First-principles data

crystal; case; method; remark; tensile surface stress along the 5.08 Å in-plane lattice vector (compression negative) [N/m]; surface stress component perpendicular to the 5.08 Å axis (positive in tension) [N/m]; abs. shear surface stress (along the 5.08 Å cell axis) [N/m]
substrate-free ZrO2 film 6 cation layers thick, cut parallel to the (100) plane of the antipolar Pbca crystal; indexed on a 10.1 × 5.3 × 5.1 Å cell, with 3 H2O taken up on each face per 27 Å² cell; r²SCAN+rVV10; not checked against measurements; -1.23; -1.13; 0.31